Simulation summary

r²SCAN+rVV10 run on unmodified α-Al₂O₃(0001) surface, reaction Al* + BF3(g) → [1 B in Al's place]* + AlF3(g) at a top Al atom (originally bonded to 3 O), cell area 1.37 nm² (remark: not checked against measurements) finished: reaction energy of the conversion = -0.38 eV
RPBE//r²SCAN+rVV10 run on bare monoclinic HfO2(-111), reaction Hf* + WCl6(g) → [1 W in Hf's place, with 2 Cl adsorbed]* + HfCl4(g) at a top Hf atom (originally bonded to 6 O), 1.31 nm² cell (remark: not checked against measurements) finished: reaction energy of the conversion = -1.41 eV
ωB97M-V//r²SCAN+rVV10 run on clean h-La₂O₃(0001), reaction La* + SnCl4(g) → [1 Sn in La's place, with 1 Cl adsorbed]* + LaCl3(g) at a top La atom (originally bonded to 6 O), cell area 1.20 nm² (remark: not checked against measurements) finished: reaction energy of the conversion = 0.58 eV
HSE06-D3(BJ)//r²SCAN+rVV10 run on m-ZrO₂(1̄11), clean surface, reaction Zr* + TaCl5(g) → [1 Ta in Zr's place, with 1 Cl adsorbed]* + ZrCl4(g) at a top Zr atom (originally bonded to 6 O), cell area 1.33 nm² (remark: not checked against measurements) finished: reaction energy of the conversion = -1.30 eV
ωB97M-V//r²SCAN+rVV10 run on SnO₂ (rutile, P4₂/mnm, clean (110) surface), reaction Sn* + NbCl5(g) → [1 Nb in Sn's place, with 1 Cl adsorbed]* + SnCl4(g) at a top Sn atom (originally bonded to 5 O), cell area 1.29 nm² (remark: not checked against measurements; sensitive to the slab's thickness) finished: reaction energy of the conversion = -2.49 eV
ωB97M-V//r²SCAN+rVV10 run on TiO₂ (rutile, P4₂/mnm, clean (110) surface), reaction Ti* + 2 BF3(g) → [2 B in Ti's place, with 2 F adsorbed]* + TiF4(g) at a top Ti atom (originally bonded to 5 O), cell area 1.15 nm² (remark: not checked against measurements; sensitive to the slab's thickness; the new atom lies far from the old one's site) finished: reaction energy of the conversion = -1.29 eV
r²SCAN+rVV10 run on bare bixbyite-type In₂O₃(111), reaction In* + B(CH3)3(g) → [1 B in In's place]* + In(CH3)3(g) at a top In atom (originally bonded to 5 O), cell area 1.78 nm² (remark: not checked against measurements) finished: reaction energy of the conversion = 1.91 eV
RPBE//r²SCAN+rVV10 run on bare bixbyite-type Y₂O₃(111), reaction Y* + SiF4(g) → [1 Si in Y's place, with 1 F adsorbed]* + YF3(g) at a top Y atom (originally bonded to 5 O), cell area 1.94 nm² (remark: not checked against measurements) finished: reaction energy of the conversion = 0.05 eV
RPBE//r²SCAN+rVV10 run on unmodified (101̄0) surface of B4-type (wurtzite) ZnO, reaction Zn* + B(CH3)3(g) → [1 B in Zn's place, with 1 CH3 adsorbed]* + Zn(CH3)2(g) at a top Zn atom (originally bonded to 3 O), cell area 1.34 nm² (remark: not checked against measurements) finished: reaction energy of the conversion = -1.32 eV
rev-vdW-DF2//r²SCAN+rVV10 run on bare MgO(100), reaction Mg* + SiCl4(g) → [1 Si in Mg's place, with 2 Cl adsorbed]* + MgCl2(g) at a top Mg atom (originally bonded to 5 O), 1.41 nm² cell (remark: not checked against measurements) finished: reaction energy of the conversion = -0.25 eV
r²SCAN+rVV10 run on amorphous SiO2 with 1.4 free OH per nm², reaction Si* + 2 BCl3(g) → [2 B in Si's place, with 2 Cl adsorbed]* + SiCl4(g) at a top Si atom (originally bonded to 4 O), 1.45 nm² cell (remark: not checked against measurements; a state may be metastable; one patch of a glass that a learned potential made; the site is in a strained three-membered ring; the surface is metastable, as it has a lower form) finished: reaction energy of the conversion = -3.16 eV
rev-vdW-DF2//r²SCAN+rVV10 run on bare (010) surface of β-Ga₂O₃, reaction Ga* + BCl3(g) → [1 B in Ga's place]* + GaCl3(g) at a top Ga atom (originally bonded to 3 O), cell area 1.37 nm² (remark: not checked against measurements; the surface is metastable, as it has a lower form) finished: reaction energy of the conversion = -2.35 eV
r²SCAN+rVV10 run on clean CuO(111), reaction Cu* + AlCl3(g) → [1 Al in Cu's place, with 1 Cl adsorbed]* + CuCl2(g) at a top Cu atom (originally bonded to 3 O), cell area 1.39 nm² (remark: not checked against measurements; a lower magnetic state may exist; r2SCAN+rVV10 distorts this crystal's cell) finished: reaction energy of the conversion = -0.89 eV
ωB97M-V//r²SCAN+rVV10 run on clean NiO(100), reaction Ni* + SiCl4(g) → [1 Si in Ni's place, with 2 Cl adsorbed]* + NiCl2(g) at a top Ni atom (originally bonded to 5 O), cell area 1.38 nm² (remark: not checked against measurements) finished: reaction energy of the conversion = -0.71 eV
RPBE//r²SCAN+rVV10 run on bare MnO(100), reaction Mn* + BCl3(g) → [1 B in Mn's place, with 1 Cl adsorbed]* + MnCl2(g) at a top Mn atom (originally bonded to 5 O), 1.35 nm² cell (remark: not checked against measurements) finished: reaction energy of the conversion = -1.65 eV
HSE06-D3(BJ)//r²SCAN+rVV10 run on clean Cu₂O(111), reaction Cu* + AlCl3(g) → [1 Al in Cu's place, with 2 Cl adsorbed]* + CuCl(g) at a top Cu atom (originally bonded to 1 O), cell area 1.24 nm² (remark: not checked against measurements; a state may be metastable) finished: reaction energy of the conversion = -1.75 eV